Computed values

compound; symmetry; case; method; remark; energy difference ΔE with respect to the C2/m arrangement having 100% dissimilar-atom pairs [meV per atom]
monoclinic Sn₂CdMgCs₄; C2/m, #12; ordered C2/m structure with 33% unlike-atom pairs; r2SCANh; doubtful: it includes the strain energy of another functional's geometry; -9.277
monoclinic In₄Cu₄Pb₃Mg₃; C2/m, #12; ordered C2/m structure with 75% unlike-atom pairs; GGA-PBEsol; doubtful; 8.434